DFT results

crystal & space group & system & method & work function φ [eV] \\
\hline
Pd$_{4}$RhY$_{5}$ & P4/mmm & (101)-oriented surface, d$_{slab}$ = 6.8 Å & HSE & 3.55 \\
GeIrMg & P$\bar{6}$2m & (10$\bar{1}$0)-oriented surface, d$_{slab}$ = 5.7 Å & r²SCAN & 4.19 \\